Simulation summary

r2SCAN+SOC gives the IrLa (10-10) surface (#194) (d_slab = 3.8 Å) a density of states within about 0.2 eV of the Fermi level of 0.772 states/eV per atom.

r2SCAN+rVV10 gives the Rh2CaGe2 (100) surface (#139) (d_slab = 8.2 Å) a density of states within about 0.2 eV of the Fermi level of 0.386 states/eV per atom.

DFT-HSE06 gives TiTa4W5 (P4/mmm) a density of states within about 0.2 eV of the Fermi level of 0.775 states/eV per atom.

DFT-HSE06 gives Cd2SrGe2 (#139) a density of states within about 0.2 eV of the Fermi level of 0.339 states/eV per atom.

HSE12 predicts that the Ag2RhSr4 (110) surface (#12) (d_slab = 4.4 Å) has a density of states within about 0.2 eV of the Fermi level of 0.367 states/eV per atom.

DFT-PBEsol predicts that L21 InCu2Sm (remark: not the ground state) has a density of states within about 0.2 eV of the Fermi level of 2.775 states/eV per atom, a mean Fermi velocity of 1.112 10⁵ m/s and a spin polarisation near the Fermi level of 74.85 %.

TASK predicts that the (010) surface of NbPd2 (Immm) (7.8 Å film) has a density of states within about 0.2 eV of the Fermi level of 0.714 states/eV per atom.

optB88-vdW gives TaTiB3 (#63) a density of states within about 0.2 eV of the Fermi level of 0.167 states/eV per atom.

DFT-r2SCAN gives the Nb7Ta2 (010) surface (#12) (d_slab = 4.6 Å) (remark: doubtful) a density of states within about 0.2 eV of the Fermi level of 1.258 states/eV per atom.

WC gives the GaAu2Te3 (010) surface (#9) (d_slab = 13.1 Å) a density of states within about 0.2 eV of the Fermi level of 0.526 states/eV per atom.

DFT-PBEsol predicts that ScHfGe4 (Amm2) has a density of states within about 0.2 eV of the Fermi level of 0.284 states/eV per atom.

DFT-HSE06 predicts that Ca3MgIn (Cmcm) has a density of states within about 0.2 eV of the Fermi level of 0.410 states/eV per atom.